Simulation summary

r2SCAN predicts that the L12 Al3Sc Σ5 (210)[001] symmetric tilt boundary with P replacing Al (segregant areal density 2.68 nm^-2) has a minimum P–Al separation of 2.51 Å, a minimum P–Sc separation of 2.77 Å and a segregation-induced normal expansion of the grain boundary, relative to the undecorated boundary of -0.15 Å.